the reaction IrCl(CO)3(g) + 1/4 Si2H6(g) → Ir(s) + 1/2 SiCl2(g) + 3 CO(g) + 3/4 H2(g) was studied in optB88-vdW//rev-vdW-DF2 (remark: this method missed its lab check, putting depositions too far uphill), where its electronic energy change of the reaction, ΔE equals 1.82 eV, its Gibbs free energy change at 200 °C for gaseous reactants and products each at 1 bar equals -0.29 eV, its Gibbs free energy change at 300 °C for gaseous reactants and products each at 1 bar equals -0.69 eV and its Gibbs free energy change at 400 °C for gaseous reactants and products each at 1 bar equals -1.08 eV. Within rev-vdW-DF2, the reaction Ru(EtCp)2(g) + CH3OH(g) → Ru(s) + 2 EtCpH(g) + HCHO(g) (EtCpH: 1-ethylcyclopentadiene) (remark: this method missed its lab check, putting depositions too far uphill) is found to have an electronic energy change of the reaction, ΔE of 1.26 eV, a Gibbs free energy change at 200 °C for gaseous reactants and products each at 1 bar of 0.17 eV, a Gibbs free energy change at 300 °C for gaseous reactants and products each at 1 bar of -0.03 eV and a Gibbs free energy change at 400 °C for gaseous reactants and products each at 1 bar of -0.22 eV. Within r2SCAN+rVV10//rev-vdW-DF2, the reaction Mo(C6H6)(CO)3(g) + O3(g) → Mo(s) + C6H6(g) + 3 CO2(g) (remark: this method missed its lab check, putting depositions too far uphill) is found to have an electronic energy change of the reaction, ΔE of -9.03 eV, a Gibbs free energy change at 200 °C for gaseous reactants and products each at 1 bar of -10.10 eV, a Gibbs free energy change at 300 °C for gaseous reactants and products each at 1 bar of -10.33 eV and a Gibbs free energy change at 400 °C for gaseous reactants and products each at 1 bar of -10.56 eV. Within r2SCAN+rVV10//rev-vdW-DF2, the reaction 3/2 Al(C2H5)3(g) + 1/2 [RhCl(CO)2]2(g) → RhAl(s) + 1/2 Al(C2H5)Cl2(g) + 2 C2H4(g) + 2 C2H6(g) + 2 CO(g) (remark: this method missed its lab check, putting depositions too far uphill) is found to have an electronic energy change of the reaction, ΔE of -1.38 eV, a Gibbs free energy change at 200 °C for gaseous reactants and products each at 1 bar of -4.35 eV, a Gibbs free energy change at 300 °C for gaseous reactants and products each at 1 bar of -4.93 eV and a Gibbs free energy change at 400 °C for gaseous reactants and products each at 1 bar of -5.48 eV.